Computed values

compound  space group  functional  result
tetragonal CuCo2O4 (copper cobaltite)  I41/amd  r²SCAN+U  m_e* in the ab plane 5.5 m₀; conduction-band effective mass along c 3.0 m₀
orthorhombic UCuNaS3  Cmcm  r2SCAN  conduction-band effective mass along c 1.2 m₀; a-axis electron effective mass 4.1 m₀; electron effective mass along b 17 m₀